Crystal & Space group & Case & experiment & Theory & Remark & Maximum zone-center phonon frequency (no LO-TO splitting) [cm⁻¹] \\
\hline
CSi$_2$N$_4$ & P2$_1$/m & - & - & GFN1-xTB (tight binding) & without LO-TO splitting & 1099 \\
AgCs$_5$Te$_3$ & P$\bar{6}$2m & - & - & r2SCAN meta-GGA & without LO-TO splitting & 121 \\
Tl & P6$_3$/mmc & - & - & DFT-LDA & without LO-TO splitting & 94 \\
CdI$_2$ & - & ultrathin sheet, -3% in-plane biaxial strain & - & PBEsol+D3 & without LO-TO splitting & 172 \\
RuPdSi$_2$ & P2$_1$/m & - & - & PET-OMat-S (machine-learned potential) & without LO-TO splitting & 409 \\
Zr$_2$SiN$_4$ & I$\bar{4}$2d & - & - & PET-MAD-S 1.6 (machine-learned potential) & without LO-TO splitting & 839 \\
B$_6$P & R$\bar{3}$m & 1.5 GPa & - & GGA-PBE & without LO-TO splitting & 1050 \\
rock-salt LaAs & Fm$\bar{3}$m & ε$_{biax}$ = -2.4% in the (001) plane & - & GGA-PBE & without LO-TO splitting & 147 \\
Sc$_2$AlN$_3$ & P$\bar{3}$m1 & - & - & LAK & without LO-TO splitting & 722 \\
Li8GeO6 & R-3 & - & - & SevenNet-l3i5 (machine-learned potential) & without LO-TO splitting & 616 \\
Ge & I4/mmm & - & Ge (diamond, Fd-3m): highest zone-centre phonon 300.7 cm⁻¹ (single crystal, 298 K, Raman scattering) & GFN1-xTB (tight binding) & without LO-TO splitting & 231 \\
ordered Ge$_{0.875}$Si$_{0.125}$ & Amm2 & - & - & GGA-PBE & without LO-TO splitting & 367 \\
ordered Sn$_{0.5}$Si$_{0.5}$C & P6$_3$mc & uniaxial [0001] strain of -1% & - & GGA-PBE & without LO-TO splitting & 870 \\
AlLaLu$_2$O$_6$ & I4/m & - & - & MACE-MPA-0 (machine-learned potential) & without LO-TO splitting & 829 \\
γ-AlTi & P4/mmm & +2% [100] uniaxial strain, lateral dimensions fixed & - & EAM (force field) & without LO-TO splitting & 393 \\
MoSe$_2$ & - & ultrathin sheet & - & PET-OMat-S (machine-learned potential) & without LO-TO splitting & 346 \\